Pb3Zn3SSe5 [P3m1, trigonal]; DFT (PBEsol) (remark: doubtful: the gap is so narrow that the bands may be inverted); effective mass of electrons 0.94 m_0
KLaNBr [R3m], -0.8% biaxial strain in the (11-20) plane; DFT (PBEsol); frequency of the lowest Γ-point optical mode (negative values denote imaginary frequencies) 72.55 cm^-1; average high-frequency dielectric constant 4.938; zero-frequency electronic refractive index (directional average) 2.222
w-boron nitride [P6_3mc, hexagonal]; vdW-DF-cx; effective mass of electrons 0.41 m_0
SnPtSe4 [P2/c, monoclinic], uniaxially strained by -2.4% along [010]; HSE06 hybrid DFT; theoretical lowest direct band-gap energy E_dir 0.687 eV
CuGaSn2O6 [R3]; SevenNet-0 (machine-learned potential); frequency of the lowest Γ-point optical mode (negative values denote imaginary frequencies) 93.56 cm^-1
KScSn2O6 [Amm2, orthorhombic]; DFT (PBE); E_f -1.93 eV/atom
cobalt chloride, 2D slab, uniaxial Δa/a0 = -0.75%, with a the shortest lattice vector; DFT (PBE); magnetic moment 1.00 μB/atom
In2AlSb3 [Cm], Cm order with 44% unlike pairs; revTPSS (remark: doubtful: it includes the strain energy of another functional's geometry); E_f -0.04 eV/atom
Nb4TiCN4 [R3m, rhombohedral]; DFT (PBE); near-Fermi-level density of states (DOS, window half-width ≈ 0.2 eV) 0.454 states/eV per atom
KYCo2O6 [P4/mmm]; DFT (PBEsol); magnetic moment 0.37 μB/atom
strontium magnesium tungstate [Fm-3m, cubic], at a pressure of 2 GPa; r2SCAN meta-GGA (remark: doubtful); mh* (harmonic average over directions) 1.348 m_0
SnZnS2 [R-3m, rhombohedral]; rev-vdW-DF2; E_f -0.58 eV/atom
MgZnGe2O4 [Pm, monoclinic], Pm ordering, 58% unlike pairs; r2SCAN meta-GGA; unit-cell edge length a 5.391 Å; b lattice parameter 3.001 Å; lattice parameter c 6.825 Å; ρ_calc 4.547 g/cc; mean nearest-neighbour distance 1.920 Å
In2GaNAs2 [Imm2, orthorhombic]; DFT (PBEsol); near-Fermi-level density of states (DOS, window half-width ≈ 0.2 eV) 0.109 states/eV per atom
lithium scandate [P-6m2, hexagonal]; DFT (PBE) (remark: doubtful); effective mass of electrons 0.89 m_0
Sc2InGaSiO8 [Cm]; DFT (PBEsol); average In-site bond length (6 nearest neighbors) 2.161 Å
Ni2V2N [P4/mmm, tetragonal]; DFT (PBEsol); near-Fermi-level density of states (DOS, window half-width ≈ 0.2 eV) 1.090 states/eV per atom
hematite (ferric oxide), +4.5% biaxial strain parallel to (0001); DFT (PBE); E_strain 36.25 meV/atom; mean biaxial stress (tension positive) 12.67 GPa
CaMgGe [F-43m], -3% biaxial strain in the (111) plane; PBE+D3; volume per atom 24.6 Å³/atom
TiSiGe [F222]; DFT (PBE); volume per atom 15.1 Å³/atom
VMnP [P4/nmm, tetragonal]; revTPSS (remark: doubtful); near-Fermi-level density of states (DOS, window half-width ≈ 0.2 eV) 0.711 states/eV per atom; spin polarization around the Fermi energy -37.30 %; largest atomic spin magnetic moment 1.706 μ_B
ordered Ge0.1Si0.9 [Cm, monoclinic]; DFT-LDA; effective mass of electrons 0.26 m_0
W2TeO9 [Cmmm, orthorhombic], +1.5% [100]/[001] shear strain; DFT (PBE) (remark: doubtful); mh* (harmonic average over directions) 1.722 m_0
SrBeTiPb2 [P4/nmm, tetragonal], +1.5% biaxial strain parallel to (001); MS2; spin polarization around the Fermi energy 22.22 %